Calculated properties

When triclinic Al2B28Mg in P1 is calculated with r2SCAN meta-GGA, the V/N is 7.8 Å³ per atom.
We ran r2SCAN meta-GGA on Cu5RuO4 in P-1 and found that its V/N is 11.3 Å³ per atom.
When orthorhombic Fe2HfRh3Sn3Ti2 in Imm2 is calculated with r2SCAN meta-GGA, the maximum magnetic moment on an individual atom is 2.38 μ_B, the magnetic polarization J is 0.00 T, the abs(P(E_F)) is 0.00 % and the lowest energy among non-FM spin configurations, referenced to FM is -132 meV per magnetic atom.
When monoclinic MnNH·NH3 in P2_1/c is calculated with r²SCAN+rVV10, the magnetization M is 0.00 μ_B/atom.
When monoclinic In2Se5Tl4 in P2_1/c is calculated with HSE06+D3, the calculated direct gap E_g^dir is 0.86 eV, the calculated E_g (with SOC) is 0.61 eV, the density is 7.87 g/cm3 and the formation energy ΔE_cp relative to the most competing phases is 28 meV/atom.
We ran the learned potential PET-OMATPES, at its own relaxed structure and not DFT's on monoclinic AlCrSe3 in C2/m and found that its MLIP-relaxed volume is 21.91 Å³ per atom, its formation energy ΔE_f with structures relaxed and evaluated by a machine-learned interatomic potential is -0.923 eV/atom and its ΔE_MLIP vs. competing phases (all phases MLIP-relaxed) is 83 meV/atom.
We ran r²SCAN+U on triclinic Fe2GeO5 in P-1 and found that its net magnetic moment per magnetic atom with unconstrained spin directions is 0.00 μ_B.
We ran r2SCAN meta-GGA on triclinic Al2Mo2O7 in P-1 and found that its magnetization M is 0.00 μ_B/atom.
When orthorhombic SrZn in Cmcm is calculated with r2SCAN meta-GGA, the density is 4.06 g/cm3, the cohesion energy is 1.83 eV/atom and the total density of states (TDOS) at E_F is 0.811 per eV per atom.
We ran r2SCAN meta-GGA on the (20-1) surface of monoclinic AlNaTe2 in C2/m and found that its surface energy σ is 0.12 J m-2.
When trigonal Mn2Ru3Zr in P-3m1 is calculated with r2SCAN meta-GGA, the formation energy per atom is -0.12 eV/atom.
We ran r2SCAN meta-GGA on the (111) surface of tetragonal BeCo2 in I4/mcm and found that its surface energy σ is 2.67 J m-2.
We ran r²SCAN+rVV10 on AlSnN in P3m1 and found that its density is 5.59 g/cm3, its formation energy ΔE_cp relative to the most competing phases is 156 meV/atom, its cohesion energy is 4.97 eV/atom and its total density of states (TDOS) at E_F is 0.20 per eV per atom.
When rhombohedral C3SbY2 in R-3m is calculated with r²SCAN+rVV10, the V/N is 19.5 Å³ per atom.
We ran HSE06+D3 on trigonal GeMnO6Te in P-31c and found that its formation energy per atom is -1.56 eV/atom.
When SnCF8 in P31m is calculated with r²SCAN+rVV10, the magnetization M is 0.00 μ_B/atom.